Computed values

When MnScInTe3 in P21/m is calculated with r2SCAN+rVV10, the computed band gap is 0.43 eV. We ran r²SCAN on TaYbNa₅P₄ in No. 9 and found that its computed band gap is 0.25 eV. We ran r2SCAN+rVV10 on WCu₂Te₄ in No. 121 and found that its computed band gap is 0.77 eV. When Ti₄Bi₂NaKO₁₂ in No. 38 is calculated with HSE06, the computed band gap is 3.98 eV.